crystal & symmetry & system & functional & remark & result & lab value \\
\hline
triclinic La7Sc8ThO24 & P-1 & (01-2) surface & r2SCAN meta-GGA & - & surface energy σ 1.20 J m-2 & - \\
HfTi2ZnGa6Al2 & P4/mmm & - & r2SCAN meta-GGA & - & magnetization M 0.00 Bohr magnetons per atom & - \\
CdZn2Sn3N6 & Pc & - & HSE06 hybrid DFT & - & calculated E_g 1.15 eV & - \\
monoclinic Si9O4N6 & P21 & - & HSE06 hybrid DFT & - & calculated E_g 1.52 eV & - \\
KSr5Mn6O18 & Cmcm & - & r2SCAN meta-GGA & the magnetic order is undecided & highest magnetic moment on any atom 2.32 Bohr magnetons; saturation magnetization 0.00 T; Fermi-level spin polarization magnitude 0.00 %; E(lowest non-FM order) − E(FM) -78.1 meV per magnetic atom & - \\
trigonal Sr3TeS2 & P-3m1 & - & HSE06 hybrid DFT & - & calculated E_g (direct) 2.98 eV; calculated E_g (with SOC) 2.06 eV & - \\
Nb9As2S10 & P-62m & - & B3LYP & - & highest magnetic moment on any atom 0.14 Bohr magnetons; saturation magnetization 0.03 T & - \\
tetragonal Na4O(OH)2 & I4/mmm & - & r2SCAN+rVV10 & - & modulus of rigidity (G) 12 GPa; Young's modulus 29 GPa & - \\
tetragonal PtCd15Ge8Si8P32 & P-4 & - & r2SCANh & - & calculated E_g 0.87 eV & - \\
monoclinic Ca2MgMoO6 & P21/c & - & first-order quasi-harmonic phonons in HSE06 (with r2SCAN's k-mesh correction) & - & HSE06 equilibrium volume at 300 K with phonon contributions 11.63 Å3/atom; absolute ratio of negative- to positive-Grüneisen mode contributions to thermal expansion at 300 K (HSE06) 0.00 % & - \\
hexagonal Y3Ir2In3 & P-62m & (10-10) surface & RPBE & - & adsorption energy of atomic hydrogen at the GGA-RPBE level -0.43 eV; adsorption energy of atomic sulfur at the GGA-RPBE level -2.06 eV; DFT-RPBE ΔΔE_ads(H − S) 1.63 eV & - \\
monoclinic Li4MgZr3N6 & Cm & - & r2SCAN meta-GGA & - & ρ 4.44 g/cc; energy above the convex hull of competing phases 63 meV atom⁻¹; cohesive energy per atom 5.18 eV per atom & - \\
BaDyCuTe3 & Cmcm & - & r2SCAN+rVV10 & - & ρ 6.72 g/cc; energy above the convex hull of competing phases -37 meV atom⁻¹ & - \\
monoclinic Ba4Mn3Hf(PO4)8 & C2/m & - & r2SCAN+U & the magnetic order is undecided & highest magnetic moment on any atom 2.59 Bohr magnetons; saturation magnetization 0.05 T; E(lowest non-FM order) − E(FM) -3 meV per magnetic atom & - \\
tetragonal Cs4Ta3VN8 & P-4 & (101) surface & r2SCAN meta-GGA & - & surface energy σ 1.26 J m-2 & - \\
orthorhombic La2CuN3 & Immm & (001) surface & r2SCAN+rVV10 & - & surface energy σ 1.18 J m-2 & - \\
triclinic CrSn4O11 & P-1 & - & r2SCAN+rVV10 & - & enthalpy of formation -1.80 eV per atom & - \\
orthorhombic LiAl6Sb6I & Pmn21 & - & r2SCAN+rVV10 & - & enthalpy of formation -0.36 eV per atom & - \\
tetragonal Ba3Sc2O6 & I4/mmm & - & r2SCAN meta-GGA & - & average volume per atom 16.8 Å3/atom & - \\
monoclinic AgHg2InS4 & Cm & (010) surface & r2SCAN+rVV10 & perhaps lowered by a distortion & surface energy σ 0.38 J m-2 & - \\
monoclinic Fe4CoP4 & Cm & - & r2SCAN meta-GGA & - & enthalpy of formation -0.31 eV per atom & - \\
rhombohedral scandium(III) molybdate & R-3c & H interstitial (H_i) & derived from the study of a defect (r2SCAN, against HSE06's band edges), and from the study of self-trapping (r2SCAN, with the carrier's self-interaction removed) & - & energy to replace an electron hole with H⁺ -1.69 eV & - \\
rhombohedral In2Zr6P3S6 & R32 & - & r2SCAN meta-GGA & - & calculated E_g 0.00 eV & - \\
YMn2Si2 & I4/mmm & (103) surface & r2SCAN meta-GGA & on (103), N next to Mn and Y, H to Mn & r2SCAN energy of NH3 fragments coadsorbed on neighboring sites -1.01 eV & - \\
Bi3Al3W2Se13 & P312 & (0001) surface & r2SCAN+rVV10 & - & ionization potential 6.13 eV & - \\
orthorhombic Ti3N2 & Pbcn & - & r2SCAN meta-GGA & - & average volume per atom 11.1 Å3/atom & - \\
rhombohedral HgInS2 & R-3m & - & r2SCAN meta-GGA & - & average volume per atom 21.6 Å3/atom & - \\
Cs2Ba & P63/mmc & (20-21) surface & r2SCAN+rVV10 & perhaps lowered by a distortion & surface energy σ 0.16 J m-2 & - \\
hexagonal KAuTe & P63/mmc & - & r2SCAN meta-GGA & - & ρ 6.42 g/cc; energy above the convex hull of competing phases -49 meV atom⁻¹; cohesive energy per atom 2.95 eV per atom & - \\
tetragonal LaAuPb3 & I4mm & - & r2SCAN meta-GGA & - & magnetization M 0.00 Bohr magnetons per atom & - \\
rhombohedral Ag3CrF6 & R-3 & - & r2SCAN meta-GGA & the magnetic order is undecided & E(lowest non-FM order) − E(FM) 0.0 meV per magnetic atom & - \\
ZnP2 & Pna21 & - & r2SCAN meta-GGA & - & enthalpy of formation -0.33 eV per atom & ZnP2 (phase not stated): formation enthalpy = -24.3 kcal/mol, or -0.351 eV/atom (298 K) \\